Simulation summary

PBEsol run on La2PtSi6 [Amm2, #38], -2.4% biaxial strain in (001), no Poisson relaxation finished: electronic DOS in a window of about ±0.2 eV centered on the Fermi energy = 0.355 states/eV per atom, energy difference ΔE with respect to the unstrained lattice = 16.31 meV/atom, average in-plane stress (tensile positive) = -5.705 GPa
TPSS run on Pt6InP [P4/mmm, #123] finished: electronic DOS in a window of about ±0.2 eV centered on the Fermi energy = 0.717 states/eV per atom
LDA run on WCoCuAl [P4mm, #99] finished: electronic DOS in a window of about ±0.2 eV centered on the Fermi energy = 0.585 states/eV per atom, Fermi velocity averaged over the Fermi surface = 3.526 10⁵ m/s
PBE+D3(BJ) run on Zr2SeTe3 [P3m1, #156], using the Mo2SeTe3 cell parameters finished: electronic DOS in a window of about ±0.2 eV centered on the Fermi energy = 0.874 states/eV per atom, C11 = 28.26 GPa, C12 = 74.66 GPa, C13 = 70.30 GPa, C33 = 140.5 GPa, C44 = 22.62 GPa
PBE run on FePd6In [P4/mmm, #123] finished: electronic DOS in a window of about ±0.2 eV centered on the Fermi energy = 0.719 states/eV per atom, spin polarization near the Fermi level = -19.28 %, maximum spin magnetic moment on a single atom = 3.376 μ_B
PBEsol run on Ba2MnFeO6 [P4/mmm, #123] finished: electronic DOS in a window of about ±0.2 eV centered on the Fermi energy = 0.340 states/eV per atom, spin polarization near the Fermi level = 49.64 %, maximum spin magnetic moment on a single atom = 2.843 μ_B
r2SCAN+rVV10 run on FeCo2Te4 [C2/m, #12], at a pressure of 5 GPa finished: electronic DOS in a window of about ±0.2 eV centered on the Fermi energy = 0.328 states/eV per atom, spin polarization near the Fermi level = 4.81 %, maximum spin magnetic moment on a single atom = 2.369 μ_B
PBEsol run on ScMn2Sb2 [P-3m1, #164], +2.4% (0001) biaxial strain finished: electronic DOS in a window of about ±0.2 eV centered on the Fermi energy = 0.789 states/eV per atom, maximum spin magnetic moment on a single atom = 3.322 μ_B, energy difference ΔE with respect to the unstrained lattice = 8.000 meV/atom, average in-plane stress (tensile positive) = 2.665 GPa
PBE run on Nb4C3N [Pm-3m], on the lattice of Zr4C3N (remark: doubtful) finished: electronic DOS in a window of about ±0.2 eV centered on the Fermi energy = 0.450 states/eV per atom
BLYP run on Ti2W5 [Fmmm, #69] finished: electronic DOS in a window of about ±0.2 eV centered on the Fermi energy = 0.902 states/eV per atom
PBEsol run on Pd4Sn3Si [R3, #146] finished: electronic DOS in a window of about ±0.2 eV centered on the Fermi energy = 0.430 states/eV per atom
r2SCAN run on Ag2Cu3InSn2 [Pm, #6] finished: electronic DOS in a window of about ±0.2 eV centered on the Fermi energy = 0.325 states/eV per atom
PBE+D3(BJ) run on Ag5CuSn2 [Pmm2], +3% uniaxial strain along [100] finished: electronic DOS in a window of about ±0.2 eV centered on the Fermi energy = 0.283 states/eV per atom
LDA run on Ta2NbPN2 [Pm, #6] finished: electronic DOS in a window of about ±0.2 eV centered on the Fermi energy = 0.237 states/eV per atom
LDA run on TaTi2Al6 [C222] finished: electronic DOS in a window of about ±0.2 eV centered on the Fermi energy = 1.106 states/eV per atom
PBE run on RbBiO3 [Pm-3m, #221] (remark: doubtful) finished: electronic DOS in a window of about ±0.2 eV centered on the Fermi energy = 0.415 states/eV per atom